Calculated properties

According to HSE06 on r2SCAN geometries, Ge [#227] (relaxed [111] tensile loading at a fixed hydrostatic pressure of −2 GPa, stress and strain measured from equilibrium at that pressure) (remark: not checked against measurements; a rough estimate, from a coarse k-mesh) has an ideal tensile strength (estimated at r2SCAN's peak strain) of 13.0 GPa.
At the ωB97M-V//ωB97X-D3(BJ) level, the gas-phase dipolar dissociation e⁻ + WCl5(AsH3) → WCl5⁻ + AsH3⁺ + e⁻ (remark: not checked against measurements; far from the other functionals) shows a thermochemical threshold energy at 0 K of 6.61 eV.
According to r2SCAN+rVV10//rev-vdW-DF2, C-covered C54-TiSi2(111) surface with Si termination (atomic C adlayer) (cell cross-section 1.36 nm^2) (remark: not checked against measurements; the surface itself rearranges; at best metastable in rev-vdW-DF2; lies above a mixture of thinner and denser layers in rev-vdW-DF2) has a mean formation energy per adsorbate (11.0 per nm², against CH4(g) and H2(g)) of 2.24 eV.
At the HSE06-D3(BJ)//r2SCAN+rVV10 level, the reaction Ru(dmbd)(CO)3 → Ru(dmbd)(CO)2* + CO (Ru(dmbd)(CO)3 = tricarbonyl(2,3-dimethylbutadiene)ruthenium) on 2×1-reconstructed Si(100) with both atoms of each dimer terminated by one H apiece (simulation cell cross-section 1.18 nm²) (remark: not checked against measurements) shows a reaction energy (from the separated reactants to the adsorbed products) of 0.02 eV, a reaction energy (from the separated reactants to the separated products) of 0.24 eV and a desorption energy of the gaseous product of 0.22 eV.